[r²SCAN] amorphous InGaZnO4, O atom (bonded to 3 Ga; 3.84 Å from the defect) at an O vacancy holding one H (charge +1; as H on metal; the missing O was bonded to 3 In and 1 Ga; nearest metals In at 2.2 Å, Ga at 2.3 Å, In at 2.3 Å, In at 2.7 Å and Ga at 3.6 Å) (remark: such values missed their lab check; a learned potential made the glass): quadrupole coupling C_Q of ¹⁷O = 6.30 MHz, field-gradient asymmetry η = 0.26